TaWO4 [Cmmm, orthorhombic], (0 1 0) slab, 7.0 Å thick film
functional: r²SCAN
γ_surf: 1.38 J/m²

Al2SbAs [R3m, rhombohedral]
functional: PBE0
computed E_gap: 1.73 eV

MgHgTe2 [R3m, rhombohedral], (11-20) slab, 6.9 Å thick film
functional: revTPSS
electron affinity: 3.86 eV

TiNbO4 [Cmmm], (100) surface, 13.2 Å film
functional: GGA-PBE
electron work function: 4.81 eV

RuRhCoAl3 [Amm2, orthorhombic], (0 1 0) slab, 10.3 Å thick film
functional: MACE-MPA-0 (machine-learned potential)
γ_surf: 2.21 J/m²

zincblende GaN [F-43m, cubic]
functional: GGA-PBEsol
computed maximum bandgap in the neighbourhood of the Fermi energy: 1.727 eV
computed energy gap between occupied and unoccupied states: 1.727 eV
expt.: band gap 3.3 eV (zincblende, 0 K, direct)

ZrHfO4 [P21/m, monoclinic]
functional: GGA-PBEsol
cell length a: 5.783 angstrom
lattice parameter b: 3.445 angstrom
c lattice constant: 7.355 angstrom
density: 8.036 g/cm3
mean distance to the closest neighbouring atom: 2.063 angstrom
lattice parameter β (conventional cell): 109.7 degrees

NbMoAs2 [P-3m1, trigonal], point defect Sn_{As} (site 2 of 2), 1/16 substitution
functional: r²SCAN
density of states N(E) averaged over approximately EF ± 0.4 eV: 0.465 states/eV per atom

CoSi2 [I4/mmm, tetragonal], (001) biaxial strain, ε∥ = -1.2%
functional: SCAN
density of states N(E) averaged over approximately EF ± 0.4 eV: 0.336 states/eV per atom

Ga2O3, (0001) film, about 9 Å thick, with Sc for the outermost Ga
functional: GGA-PBEsol
mean distance to the closest neighbouring atom: 1.918 angstrom
separation of the outermost nuclei along the surface normal: 7.752 angstrom
distance from a substituted site to the nearest host atom in the film: 1.899 angstrom

Li2ZrRh4Bi [R-3m, rhombohedral], point defect Ag_{Rh} (14-fold site), doped with 6.25% silver
functional: GGA-PBE
density of states N(E) averaged over approximately EF ± 0.4 eV: 0.380 states/eV per atom

Hg2Zn8SeS5Te4 [R3m, rhombohedral]
functional: Stillinger-Weber (force field)
c44: 22.43 GPa
highest phonon frequency at q = 0 for the cell used in the calculation: 440.8 1/cm